Computed values

Q: What does r2SCAN+rVV10 give for a (010)-oriented surface of Mg₂(CH₂O₂N)(BO₃) in Ama2?
A: The surface energy is 0.53 J/m².